Computed values

## polar orthorhombic (Pca21) ZrO2 with Ba on 3.12% of the cation sites and compensating vacancies on 1.56% of the O sites, (111) film at +2% biaxial strain, one quasi-random Zr31BaO63 cell
r2SCAN+rVV10 results
effective coordination number of Ba: 7.0
mean bond length of Ba: 2.613 Å
effective coordination number of Zr: 6.5
mean bond length of Zr: 2.150 Å
effective coordination number of O: 3.3
mean bond length of O: 2.151 Å

## Cu in No. 225, pair of substitutional aluminum (replacing copper) and interstitial hydrogen atoms, 108-atom host supercell
DFT-r2SCAN results
remark: not checked against measurements
binding energy (of the most stable configuration found, positive if they attract): 0.003 eV

## 4H-SiC in No. 186, indium replacing carbon, 4H polytype, C(h) site, q = -1, no phonon-carrier scattering, defect concentration 1×10²⁰ cm⁻³
HSE06 (partly with r2SCAN force constants) + T-matrix and Boltzmann transport results
remark: the same calculation in r2SCAN missed its lab check on dopants that give free carriers; the defect's scattering is probably a little low; from a small supercell, whose images affect the defect strongly
lattice thermal conductivity at 300 K (perpendicular to c): 148 W/(m K)
lattice thermal conductivity at 300 K (along c): 135 W/(m K)

## substitutionally doped TiO2 (α-PbO2 prototype, 8 formula units) with Sr occupying 1 of the Ti sites and F occupying 2 of the O sites, most favorable arrangement found, no external stress
DFT (LDA) results
remark: the same calculation in r2SCAN+rVV10 missed its lab check; the α-PbO2-type cell is partly reconstructed; these methods wrongly put other TiO2 phases below rutile; the α-PbO2-type cell's phonons weren't tested
energy relative to the rutile phase: -26.4 meV per formula unit